Computed values

Crystal	Case	Theory	Remark	Stable charge across the gap of amorphous InGaZn4O7 [e]
oxygen vacancy near the a-HfO2/a-InGaZn4O7 interface	5.4 Å from interface 1 in a-HfO2, coordinated by 3 Hf	DFT (r2SCAN)	one site in one model; shallow levels aren't counted; the defect moves or rebonds away from this site; a lower structure may be missing	2